Calculated properties

Crystal, Case, Method, Remark, Result
acid dissociation [Mn(C3H4N2)(H2O)5]²⁺ ⇌ [Mn(C3H4N2)(OH)(H2O)4]⁺ + H⁺ in water, "ligand, in any protonation state: pyrazole", ωB97M-V/SMD//B3LYP-D4 with 12 explicit outer waters, this method missed its lab check; the method's mean absolute error on like measurements is 1.6 log units, acid dissociation constant (pKa) at 25 °C 9.0; Δ_rG⦵(25 °C) 51.3 kJ/mol
[Pb(OH)2(H2O)2] = [Pb(OH)3]⁻ + H2O + H⁺ in water, -, PBE0-D3(BJ)/SMD//B3LYP-D4 with 12 explicit outer waters, the same calculation in ωB97M-V/SMD missed its lab check; the method's mean absolute error on like measurements is 2.2 log units, acid dissociation constant (pKa) at 25 °C 9.9
the aqueous equilibrium [NbF5(OH)]⁻ ⇌ [NbOF5]²⁻ + H⁺, -, ωB97M-V/C-PCM//B3LYP-D4 with no outer waters and a literature proton hydration energy, the same calculation in ωB97M-V/SMD missed its lab check, acid dissociation constant (pKa) at 25 °C 4.2
the aqueous equilibrium [MoO2F2(OH)(H2O)]⁻ ⇌ [MoO3F2(H2O)]²⁻ + H⁺, -, r²SCAN-D4/SMD//B3LYP-D4 with 12 explicit outer waters, the same calculation in ωB97M-V/SMD missed its lab check; the method's mean absolute error on like measurements is 2.6 log units, acid dissociation constant (pKa) at 25 °C -0.2
acid dissociation [Al(NO3)(H2O)5]²⁺ ⇌ [Al(NO3)(OH)(H2O)4]⁺ + H⁺ in water, "ligand, in any protonation state: nitrate", ωB97M-V/SMD//B3LYP-D4 with no outer waters and a literature proton hydration energy, this method missed its lab check; the method's mean absolute error on like measurements is 4.1 log units, acid dissociation constant (pKa) at 25 °C -2.4; Δ_rG⦵(25 °C) -13.8 kJ/mol
aqueous speciation reaction [Ge(C4H4O6)(OH)2(H2O)] + H2O = [Ge(C4H4O6)(OH)3(H2O)]^- + H^+, "ligand, in any protonation state: L-tartrate", LC-ωPBE-D3(BJ)/SMD//B3LYP-D4 with no outer waters and a literature proton hydration energy, the same calculation in ωB97M-V/SMD missed its lab check; the method's mean absolute error on like measurements is 4.1 log units, acid dissociation constant (pKa) at 25 °C 4.4
aqueous equilibrium [Ce(C3H3O4)(H2O)7]²⁺ + H2O ⇌ [Ce(C3H2O4)(H2O)8]⁺ + H⁺, "ligand, in any protonation state: malonate", ωB97M-V/SMD//B3LYP-D4 with no outer waters and a literature proton hydration energy, this method missed its lab check; the method's mean absolute error on like measurements is 4.1 log units, acid dissociation constant (pKa) at 25 °C 2.2; Δ_rG⦵(25 °C) 12.7 kJ/mol
the aqueous equilibrium [Pd(H2O)4]²⁺ ⇌ [Pd(OH)(H2O)3]⁺ + H⁺, -, ωB97M-V/SMD//B3LYP-D4 with 12 explicit outer waters plus a DLPNO-CCSD(T) correction found without them, the same calculation in ωB97M-V/SMD missed its lab check; the method's mean absolute error on like measurements is 1.9 log units; a structure keeps a stray imaginary mode, acid dissociation constant (pKa) at 25 °C 1.2
the aqueous equilibrium [Mg(HO2)(H2O)5]⁺ ⇌ [Mg(HO2)(OH)(H2O)3] + H2O + H⁺, "ligand, in any protonation state: peroxide", ωB97M-V/C-PCM//B3LYP-D4 with no outer waters and a literature proton hydration energy, the same calculation in ωB97M-V/SMD missed its lab check, acid dissociation constant (pKa) at 25 °C 13.2
acid dissociation [In(CH3N5)(OH)(H2O)4]²⁺ ⇌ [In(CH3N5)(OH)2(H2O)3]⁺ + H⁺ in water, "ligand, in any protonation state: 5-aminotetrazolate", PBE0-D3(BJ)/SMD//B3LYP-D4 with 12 explicit outer waters, the same calculation in ωB97M-V/SMD missed its lab check; the method's mean absolute error on like measurements is 2.2 log units, acid dissociation constant (pKa) at 25 °C 6.7
aqueous equilibrium [Zn(C6H5O7)(H2O)3]⁻ ⇌ [Zn(C6H5O7)(OH)(H2O)]²⁻ + H2O + H⁺, "ligand, in any protonation state: citrate", ωB97M-V/SMD//B3LYP-D4 with no outer waters and a literature proton hydration energy, this method missed its lab check; the method's mean absolute error on like measurements is 4.1 log units, acid dissociation constant (pKa) at 25 °C 9.2; Δ_rG⦵(25 °C) 52.7 kJ/mol
[Cu(C2H3N3)(H2O)2]⁺ = [Cu(C2H3N3)(OH)] + H2O + H⁺ (aqueous), "ligand, in any protonation state: 1,2,4-triazole", r²SCAN-D4/SMD//B3LYP-D4 with no outer waters and a literature proton hydration energy, the same calculation in ωB97M-V/SMD missed its lab check; the method's mean absolute error on like measurements is 4.0 log units, acid dissociation constant (pKa) at 25 °C 6.0